First-principles data

DFT-r2SCAN gives an added In atom in vanadium aluminum carbide (P6_3/mmc, no. 194) (on an Al site, having kicked out the Al atom) a local magnetic moment on In of 0 μ_B, a V_rel of 21.5 Å³, a closest In-V contact of 2.74 Å and a closest In-Al contact of 2.91 Å.